We ran SG4 on In$_{2}$Al$_{4}$P$_{3}$Sb$_{3}$ in No. 156 ((0001) in-plane biaxial strain of -1%) and found that its computed band gap is 0.00 eV.

When Hf4ZrSe5Te5 in P3m1 is calculated with PET-MAD-S 1.6 (machine-learned potential) (remark: doubtful: it includes the strain energy of another functional's geometry), the E$_{f}$ is -1.28 eV/atom.

We ran MACE-MPA-0+D3(BJ) (machine-learned potential) on CaCe$_{2}$O$_{4}$ in No. 227 and found that its wavenumber of the lowest-lying optical phonon at the Brillouin zone centre (negative if imaginary) is 46.18 cm^-1.

When PdO$_{2}$F in No. 20 ((010) in-plane biaxial strain of -3%) is calculated with DFT-r2SCAN, the longest O–neighbour distance in the first coordination sphere is 1.320 Å and the strain component in the direction normal to (010) is 1.636 %.

We ran DFT-r2SCAN on In3B4N6As in R3m and found that its mass density is 5.819 g/cm3, its mean nearest-neighbour distance is 1.712 Å, its lattice parameter along the a axis is 3.144 Å, its unit-cell parameter c is 54.68 Å and its mean first-shell distance ⟨R⟩ for the In site is 2.086 Å.

We ran DFT-PBEsol on Ta$_{4}$IrAg$_{3}$ in No. 47 and found that its wavenumber of the lowest-lying optical phonon at the Brillouin zone centre (negative if imaginary) is 80.72 cm^-1.

We ran HSE06+D3(BJ) on C$_{2}$H$_{7}$N$_{3}$S$_{2}$ in No. 2 and found that its cell volume per atom is 9.7 Å³/atom.

When TiFeCoIn in No. 216 is calculated with DFT-r2SCAN (remark: without LO-TO splitting), the highest phonon wavenumber at q = 0 (without LO–TO splitting) is 258 cm^-1.